DFT results

compound; space group; case; functional; DOS within ~0.4 eV of EF [states/eV per atom]
V5As3; No. 15; phosphorus-on-arsenic substitution (P_As) (next to 2 As and 8 V), 1 in 12; DFT (LDA); 0.796
In2AsSb; No. 129; sulfur-on-arsenic substitution (S_As), 1 in 8; DFT (LDA); 0.393